Compound; Symmetry; Case; Theory; Enthalpy of formation [eV atom⁻¹]
Bi16HgZr15O56; P1; no spin; r2SCAN; -2.46